Calculations on the gas-phase reaction CH3N(CH3)CHO → CH3N(CH2)CHO + H with ωB97M-V//PBE0-D3(BJ) (remark: not checked against measurements) yield a reaction enthalpy at 298 K of 388.3 kJ/mol.
With CCSD(T)//PBE0-D3(BJ), we obtain for the gas-phase reaction TaHF4 → TaF3 + HF (remark: not checked against measurements) a reaction enthalpy at 298 K of 274.2 kJ/mol.
Calculations on the gas-phase reaction MoO2F → MoOF + O with r2SCAN+rVV10//PBE0-D3(BJ) (remark: not checked against measurements) yield a reaction enthalpy at 298 K of 636.8 kJ/mol.
Calculations on the gas-phase reaction SiH3OCH(CH2N(CH3)2)(CH3) → CH3N(CH2)CH3 + SiH3OCHCH3 with optB88-vdW//PBE0-D3(BJ) (remark: not checked against measurements) yield a reaction enthalpy at 298 K of 305.6 kJ/mol.
Calculations on the gas-phase reaction CH2CHCHCCH2 → CH2CHCHCCH + H with r2SCAN-D4//PBE0-D3(BJ) yield a reaction enthalpy at 298 K of 333.7 kJ/mol.
With ωB97M-V//PBE0-D3(BJ), we obtain for the gas-phase reaction SiI3N(C(CH3)(NCH3))(CH3) → CH3NC(CH3)NCH2 + SiHI3 (remark: not checked against measurements) a reaction enthalpy at 298 K of 216.0 kJ/mol.
With ωB97M(2)//PBE0-D3(BJ), we obtain for the gas-phase reaction WOBr3 → WOBr2 + Br (remark: not checked against measurements; a ground state's spin is unsure) a reaction enthalpy at 298 K of 309.9 kJ/mol.
With PBE0-D3(BJ), we obtain for the gas-phase reaction SiHMe(OEt)2 + H2O → SiH(OH)(OEt)2 + CH4 a reaction enthalpy at 298 K of -104.6 kJ/mol and a reaction entropy at 298 K and 1 bar of -11 J/(mol K).